{"formula": "Ru(0001) with 1 ML of H in fcc sites", "case": "Ta atom (in C10H31N5Ta, which has no bond to the surface; bonded to 5 N) of reacted Ta(NMe2)5 (turned into C10H31N5Ta (with H from the slab, with no bond to the surface)), 0.99 nm⁻² coverage", "xc": "PBEsol ΔSCF on r²SCAN+rVV10 geometries", "remark": "its lab check passed, but had no case like this; its calibration, in a metal, may not carry over; other products may be lower; the hole is probably overscreened in this small cell; a charge-transfer final state, so the main line may lie higher; less sure for a transition metal in a compound", "core-level Ta 4f7/2 binding energy (from the Fermi level, calibrated to one measured line) [eV]": 24.68}
{"formula": "clean (100) facet of the cubic polymorph of TaN (distorted structure)", "case": "surface Ta atom (bonded to 4 N, and to N of the adsorbate; 0.6 Å below the adsorbate-free surface's top heavy atom) beside reacted trisilylamine (split into SiH2 (on N and Ta), 3 × H (on Ta) and H4NSi2 (on N and Ta)), 0.65 nm⁻² coverage", "xc": "RPBE ΔSCF on r²SCAN+rVV10 geometries", "remark": "its lab check passed, but had no case like this; the thin slab distorts; the surface is metastable, as it has a lower form; the slab is probably too thin, so it may be 0.4 eV off; its calibration, in a metal, may not carry over; other products may be lower", "core-level Ta 4f7/2 binding energy (from the Fermi level, calibrated to one measured line) [eV]": 23.47}